DFT results

compound; case; method; remark; ¹¹⁵In C_Q [MHz]; EFG asymmetry parameter η
In-Ga-Zn oxide (amorphous, 1:3:2 metal atomic ratio); "In atom (bonded to 5 O; to 6 O without the defect; 2.38 Å from the defect) at an O vacancy (charge +2; the missing O was bonded to 2 In and 1 Ga; nearest metals Ga at 2.0 Å, Ga at 2.4 Å, In at 2.4 Å, In at 3.0 Å and Ga at 3.0 Å)"; r2SCAN; "such values missed their lab check, which had only other elements; a learned potential made the glass; includes a lasting rearrangement of the glass"; -131; 0.85